DFT results

When the reaction O-[C3H9Si]* + Ru(EtCp)2 → O-Ru(EtCp)* + [C3H9Si]EtCp (Ru(EtCp)2 = bis(ethylcyclopentadienyl)ruthenium) at a full inhibitor layer of hexamethyldisilazane (bound by SiMe3(NHSiMe3) + H* → SiC3H9* + SiC3H11N; 2.8 per nm²), less one molecule per cell, on amorphous SiO2 surface bearing 4.1 OH groups per nm² (1.45 nm² cell) is calculated with ωB97M-V//r²SCAN+rVV10 (remark: not checked against measurements; a higher saddle may lie on the way; from a constrained structure, not a true saddle; one patch of a glass that a learned potential made; the slab has a lower form), the transition-state energy referenced to the reactants at infinite separation is 2.96 eV and the Ea from the adsorbed state is 3.80 eV.

When the reaction O-H* + MoCl5 → O-MoCl4* + HCl at a full inhibitor layer of (dimethylamino)trimethylsilane (bound by SiMe3(NMe2) + H* → SiC3H9* + C2H7N; 2.0 per nm²) on β-Si3N4(0001) surface with OH and NH densities of 6.0 and 6.0 nm⁻², respectively (1.50 nm² cell) is calculated with r²SCAN+rVV10 (remark: not checked against measurements; from a constrained structure, not a true saddle; the slab has a lower form), the transition-state energy referenced to the reactants at infinite separation is 1.41 eV, the Ea from the adsorbed state is 1.85 eV and the ETS(inhibited) − ETS(uninhibited), each at its best site is 1.36 eV.

When the reaction [C4H3N]H* + Hf(NMe2)4 → [C4H3N]Hf(NMe2)3* + HNMe2 (Hf(NMe2)4 = tetrakis(dimethylamido)hafnium) at a full inhibitor layer of pyrrole (bound by pyrrole → C4H4N* + ½ H2; 4.7 per nm²), less one molecule per cell, on pristine W(110) (1.48 nm² cell) is calculated with r²SCAN+rVV10 (remark: not checked against measurements), the transition-state energy referenced to the reactants at infinite separation is -0.94 eV, the Ea from the adsorbed state is 0.24 eV, the energy of the adsorbed products relative to the separated reactants is -1.42 eV and the ΔE, separated reactants → separated products is -1.21 eV.

When the reaction Ru(tmm)(CO)3 → C7H5O3Ru* + H* (by C-H scission; Ru(tmm)(CO)3 = tricarbonyl(trimethylenemethane)ruthenium) at a full inhibitor layer of methanethiol (bound by MeSH → CH3S* + ½ H2; 6.3 per nm²) on pristine Ru(0001) (1.57 nm² cell) is calculated with r²SCAN+rVV10 (remark: not checked against measurements; an unconfirmed saddle; the inhibitors move aside, over an unknown barrier), the transition-state energy referenced to the reactants at infinite separation is 1.66 eV, the Ea from the adsorbed state is 2.22 eV and the ETS(inhibited) − ETS(uninhibited), each at its best site is 5.29 eV.

When the reaction O-H* + Hf(NEtMe)4 → O-Hf(NEtMe)3* + HNEtMe (Hf(NEtMe)4 = tetrakis(ethylmethylamido)hafnium) at a full inhibitor layer of (dimethylamino)trimethylsilane (bound by SiMe3(NMe2) + H* → SiC3H9* + C2H7N; 2.5 per nm²) on amorphous HfO2 with 6.7 OH per nm² (1.19 nm² cell) is calculated with HSE06-D3(BJ)//r²SCAN+rVV10 (remark: not checked against measurements; a surface atom is drawn up, over an unknown barrier; from a constrained structure, not a true saddle; one patch of a glass that a learned potential made; the top may be a constrained point on the way into the layer), the transition-state energy referenced to the reactants at infinite separation is 0.60 eV, the Ea from the adsorbed state is 1.68 eV and the ETS(inhibited) − ETS(uninhibited), each at its best site is 2.79 eV.

We ran r²SCAN+rVV10 on the reaction Ru(tmm)(CO)3 → Ru(tmm)(CO)2* + CO (Ru(tmm)(CO)3 = tricarbonyl(trimethylenemethane)ruthenium) at a full inhibitor layer of bis(dimethylamino)dimethylsilane (bound by SiMe2(NMe2)2 + H* → SiC4H12N* + C2H7N; 1.8 per nm²), less one molecule per cell, on amorphous Al2O3 surface bearing 7.2 OH groups per nm² (1.11 nm² cell) (remark: not checked against measurements; an unconfirmed saddle; one patch of a glass that a learned potential made; the slab has a lower form) and found that its transition-state energy referenced to the reactants at infinite separation is 0.85 eV, its Ea from the adsorbed state is 1.66 eV and its ETS(inhibited) − ETS(uninhibited), each at its best site is 0.07 eV.

When the reaction MoOF4 → MoOF3* + F* at a full inhibitor layer of butanethiol (bound by BuSH → C4H9S* + ½ H2; 5.6 per nm²), less one molecule per cell, on bare TiN(100) (1.78 nm² cell) is calculated with optB88-vdW//r²SCAN+rVV10 (remark: not checked against measurements; from a constrained structure, not a true saddle; the inhibitors move aside, over an unknown barrier; the reference layer relaxed to a lower form; the top may be a constrained point on the way into the layer), the transition-state energy referenced to the reactants at infinite separation is -0.83 eV and the ETS(inhibited) − ETS(uninhibited), each at its best site is 2.72 eV.